{"formula": "clean C54-TiSi₂(001) surface", "case": "reaction Hf(NMe2)4 → C8H23HfN4* + H* (by C-H scission; Hf(NMe2)4 = tetrakis(dimethylamido)hafnium) at a full inhibitor layer of 3-hexyne (bound by hexyne → C6H9* + H*; 2.6 per nm²), less one molecule per cell,, in-plane cell area 1.57 nm²", "xc": "r2SCAN+rVV10", "remark": "not checked against measurements; the slab has a lower form", "reaction energy before product desorption, relative to the separated reactants [eV]": -1.72}